Formula	Space group	Method	Mean bond length at the Ni site for 3-fold coordination [Å]
ScV2Ni2N5	Cmmm	DFT-PBEsol	1.783